FeB-type TiSi(001) surface, 12.5 Å thick film | PBE | work function: 4.06 eV
Au, slab model of the (111) surface, ~12 Å thick, outermost Au replaced by Ni | PBEsol | work function: 4.93 eV